Be<sub>5</sub>Hf (P6/mmm); PBEsol; volume: 9.9 Å³/atom